r2SCAN+U run on Ti₂Hf₇O₉ (No. 189) finished: modulus of rigidity (G) = 138 GPa, Young's modulus (Y) = 343 GPa
r2SCAN meta-GGA run on CdBiBa₂O₆ (No. 225) finished: modulus of rigidity (G) = 57 GPa, Young's modulus (Y) = 145 GPa
r2SCAN+U run on K3CuO2 (P41212) finished: modulus of rigidity (G) = 16 GPa, Young's modulus (Y) = 40 GPa
r2SCAN meta-GGA run on Sc4SeS4 (C2/m) finished: modulus of rigidity (G) = 49 GPa, Young's modulus (Y) = 120 GPa